Calculated properties

formula & space group & case & method & remark & result \\
\hline
GaLi$_{5}$S$_{4}$ & P2$_{1}$/m & electron carriers & r²SCAN + SOC & - & Seebeck coefficient S at T = 600 K and doping concentration 1e+18 cm⁻³ -529 uV/K; Seebeck coefficient S at T = 600 K and doping concentration 1e+19 cm⁻³ -333 uV/K; Seebeck coefficient S at T = 600 K and doping concentration 1e+20 cm⁻³ -158 uV/K; Seebeck coefficient S at T = 600 K and doping concentration 1e+21 cm⁻³ -68 uV/K \\
Ti$_{3}$La$_{2}$BaO$_{10}$ & Cmcm & electron carriers & r²SCAN + SOC & - & Seebeck coefficient S at T = 600 K and doping concentration 1e+18 cm⁻³ -541 uV/K; Seebeck coefficient S at T = 600 K and doping concentration 1e+19 cm⁻³ -343 uV/K; Seebeck coefficient S at T = 600 K and doping concentration 1e+20 cm⁻³ -147 uV/K; Seebeck coefficient S at T = 600 K and doping concentration 1e+21 cm⁻³ -55 uV/K \\
NaGeTaO$_{5}$ & C2/c & electron carriers & r²SCAN + SOC & - & Seebeck coefficient S at T = 600 K and doping concentration 1e+18 cm⁻³ -569 uV/K; Seebeck coefficient S at T = 600 K and doping concentration 1e+19 cm⁻³ -372 uV/K; Seebeck coefficient S at T = 600 K and doping concentration 1e+20 cm⁻³ -191 uV/K; Seebeck coefficient S at T = 600 K and doping concentration 1e+21 cm⁻³ -84 uV/K \\
C10H16Ag2I4N4 & P-1 & holes & r²SCAN + SOC & - & Seebeck coefficient S at T = 600 K and doping concentration 1e+18 cm⁻³ 679 uV/K; Seebeck coefficient S at T = 600 K and doping concentration 1e+19 cm⁻³ 481 uV/K; Seebeck coefficient S at T = 600 K and doping concentration 1e+20 cm⁻³ 282 uV/K; Seebeck coefficient S at T = 600 K and doping concentration 1e+21 cm⁻³ 82 uV/K \\
strontium zinc silicate (Sr$_{2}$ZnSi$_{2}$O$_{7}$) & P$\bar{4}$2$_{1}$m & electron carriers & r²SCAN + SOC & - & Seebeck coefficient S at T = 600 K and doping concentration 1e+18 cm⁻³ -481 uV/K; Seebeck coefficient S at T = 600 K and doping concentration 1e+19 cm⁻³ -286 uV/K; Seebeck coefficient S at T = 600 K and doping concentration 1e+20 cm⁻³ -115 uV/K \\
V$_{2}$HfSrO$_{8}$ & C2/m & valence-band holes & r²SCAN + SOC & - & Seebeck coefficient S at T = 600 K and doping concentration 1e+18 cm⁻³ 736 uV/K; Seebeck coefficient S at T = 600 K and doping concentration 1e+19 cm⁻³ 538 uV/K; Seebeck coefficient S at T = 600 K and doping concentration 1e+20 cm⁻³ 342 uV/K; Seebeck coefficient S at T = 600 K and doping concentration 1e+21 cm⁻³ 162 uV/K \\
PdMgSr$_{3}$O$_{6}$ & R$\bar{3}$c & electron carriers & r²SCAN + SOC & The electrons are so heavy that they may hop rather than move in bands, which the calculation assumes & Seebeck coefficient S at T = 600 K and doping concentration 1e+18 cm⁻³ -873 uV/K; Seebeck coefficient S at T = 600 K and doping concentration 1e+19 cm⁻³ -674 uV/K; Seebeck coefficient S at T = 600 K and doping concentration 1e+20 cm⁻³ -476 uV/K; Seebeck coefficient S at T = 600 K and doping concentration 1e+21 cm⁻³ -276 uV/K \\
lithium oxalate (Li$_{2}$C$_{2}$O$_{4}$) & P2$_{1}$/c & valence-band holes & HSE06 + SOC & - & Seebeck coefficient S at T = 600 K and doping concentration 1e+18 cm⁻³ 848 uV/K; Seebeck coefficient S at T = 600 K and doping concentration 1e+19 cm⁻³ 649 uV/K; Seebeck coefficient S at T = 600 K and doping concentration 1e+20 cm⁻³ 451 uV/K; Seebeck coefficient S at T = 600 K and doping concentration 1e+21 cm⁻³ 251 uV/K \\